Simulation summary

a collision-limit estimate on PBE0-D3(BJ) gives the gas-phase reaction ScF3 → ScF2 + F (remark: not checked against measurements) an upper bound on log10(k∞/s⁻¹) at 200 °C of -53.7, an upper bound on log10(k∞/s⁻¹) at 300 °C of -41.3 and an upper bound on log10(k∞/s⁻¹) at 400 °C of -32.6.

a collision-limit estimate on ωB97M-V//PBE0-D3(BJ) predicts that the gas-phase reaction B(NMe2)2(OH) → B(NMe2)(OH) + NMe2 (remark: not checked against measurements) has an upper bound on log10(k∞/s⁻¹) at 200 °C of -31.1, an upper bound on log10(k∞/s⁻¹) at 300 °C of -22.2 and an upper bound on log10(k∞/s⁻¹) at 400 °C of -15.9.

a collision-limit estimate on ωB97M(2)//PBE0-D3(BJ) gives the gas-phase reaction InH2Br → InHBr + H (remark: not checked against measurements) an upper bound on log10(k∞/s⁻¹) at 200 °C of -15.1, an upper bound on log10(k∞/s⁻¹) at 300 °C of -9.5 and an upper bound on log10(k∞/s⁻¹) at 400 °C of -5.6.

a collision-limit estimate on ωB97M(2)//PBE0-D3(BJ) gives the gas-phase reaction In(iPr-amd)3 → In(iPr-amd)2 + iPr-amd (iPr-amd: N,N'-diisopropylacetamidinato) (remark: not checked against measurements) an upper bound on log10(k∞/s⁻¹) at 200 °C of -16.9, an upper bound on log10(k∞/s⁻¹) at 300 °C of -10.1 and an upper bound on log10(k∞/s⁻¹) at 400 °C of -5.3.

a collision-limit estimate on CCSD(T)//PBE0-D3(BJ) predicts that the gas-phase reaction OsCp2 → OsCp + Cp (remark: not checked against measurements) has an upper bound on log10(k∞/s⁻¹) at 200 °C of -48.9, an upper bound on log10(k∞/s⁻¹) at 300 °C of -36.6 and an upper bound on log10(k∞/s⁻¹) at 400 °C of -27.9.

a collision-limit estimate on ωB97M-V//PBE0-D3(BJ) predicts that the gas-phase reaction Cr(CO)5 → Cr(CO)4 + CO (remark: not checked against measurements) has an upper bound on log10(k∞/s⁻¹) at 200 °C of 1.7, an upper bound on log10(k∞/s⁻¹) at 300 °C of 4.6 and an upper bound on log10(k∞/s⁻¹) at 400 °C of 6.6.

a collision-limit estimate on ωB97M-V//PBE0-D3(BJ) gives the gas-phase reaction MoOBr3 → MoBr3 + O (remark: not checked against measurements) an upper bound on log10(k∞/s⁻¹) at 200 °C of -46.0, an upper bound on log10(k∞/s⁻¹) at 300 °C of -35.1 and an upper bound on log10(k∞/s⁻¹) at 400 °C of -27.4.

a collision-limit estimate on ωB97M(2)//PBE0-D3(BJ) gives the gas-phase reaction Bi(OH)2 → Bi(OH) + OH (remark: not checked against measurements) an upper bound on log10(k∞/s⁻¹) at 200 °C of -12.5, an upper bound on log10(k∞/s⁻¹) at 300 °C of -7.4 and an upper bound on log10(k∞/s⁻¹) at 400 °C of -3.8.

a collision-limit estimate on r2SCAN-D4//PBE0-D3(BJ) predicts that the gas-phase reaction SiH3(GeH3) → SiH3 + GeH3 (remark: not checked against measurements) has an upper bound on log10(k∞/s⁻¹) at 200 °C of -13.7, an upper bound on log10(k∞/s⁻¹) at 300 °C of -8.2 and an upper bound on log10(k∞/s⁻¹) at 400 °C of -4.4.

a collision-limit estimate on CCSD(T)//PBE0-D3(BJ) gives the gas-phase reaction NbO(OtBu)3 → NbO(OtBu)2 + OtBu (remark: not checked against measurements) an upper bound on log10(k∞/s⁻¹) at 200 °C of -31.0, an upper bound on log10(k∞/s⁻¹) at 300 °C of -21.9 and an upper bound on log10(k∞/s⁻¹) at 400 °C of -15.5.

a collision-limit estimate on ωB97M(2)//PBE0-D3(BJ) predicts that the gas-phase reaction Zn(acac)2(py) → Zn(acac)2 + pyridine (acac: acetylacetonato, py: pyridine) (remark: not checked against measurements) has an upper bound on log10(k∞/s⁻¹) at 200 °C of 12.9.

a collision-limit estimate on CCSD(T)//PBE0-D3(BJ) gives the gas-phase reaction Mg(NiPr2)2 → Mg(NiPr2) + NiPr2 (remark: not checked against measurements) an upper bound on log10(k∞/s⁻¹) at 200 °C of -14.2, an upper bound on log10(k∞/s⁻¹) at 300 °C of -8.2 and an upper bound on log10(k∞/s⁻¹) at 400 °C of -3.9.

a collision-limit estimate on CCSD(T)//PBE0-D3(BJ) gives the gas-phase reaction ZnI2 → ZnI + I (remark: not checked against measurements) an upper bound on log10(k∞/s⁻¹) at 200 °C of -17.8, an upper bound on log10(k∞/s⁻¹) at 300 °C of -11.8 and an upper bound on log10(k∞/s⁻¹) at 400 °C of -7.5.

a collision-limit estimate on CCSD(T)//PBE0-D3(BJ) predicts that the gas-phase reaction Te(OEt)2 → Te(OEt) + OEt (remark: not checked against measurements) has an upper bound on log10(k∞/s⁻¹) at 200 °C of -6.4, an upper bound on log10(k∞/s⁻¹) at 300 °C of -1.7 and an upper bound on log10(k∞/s⁻¹) at 400 °C of 1.6.

a collision-limit estimate on CCSD(T)//PBE0-D3(BJ) gives the gas-phase reaction Se(CF3)2 → Se(CF3) + CF3 (remark: not checked against measurements) an upper bound on log10(k∞/s⁻¹) at 200 °C of -9.5, an upper bound on log10(k∞/s⁻¹) at 300 °C of -4.4 and an upper bound on log10(k∞/s⁻¹) at 400 °C of -0.9.

a collision-limit estimate on CCSD(T)//PBE0-D3(BJ) gives the gas-phase reaction MgCp(nPr) → MgCp + nPr (remark: not checked against measurements) an upper bound on log10(k∞/s⁻¹) at 200 °C of -9.1, an upper bound on log10(k∞/s⁻¹) at 300 °C of -4.2 and an upper bound on log10(k∞/s⁻¹) at 400 °C of -0.9.